Compound, Symmetry, Case, Functional, Remark, Surface energy [J/m2]
tetragonal ZrTaC2, No. 129, "(100) face, 4.8 Å thick layer", MS1, doubtful: it includes the strain energy of another functional's geometry, 3.33